Calculated properties

r2SCAN gives Be3MgSeTe3 (R3m) (-1.6% uniaxial strain along [0001]) a lowest q = 0 optical phonon frequency ν_opt (minus sign if imaginary) of 37.86 1/cm.
MACE-MPA-0 (machine-learned potential) gives ordered Sr₁.₅Ca₀.₅Pt₂Ga (#5) a bulk modulus B of 64 GPa.